mBEEF predicts that Ni6Au3ZnCu2 (C2/m) (remark: doubtful: it includes the strain energy of another functional's geometry) has a ΔE_mix vs. P4/mmm Ni2AuZn and P4/mmm Ni2AuCu of -5.394 meV/atom.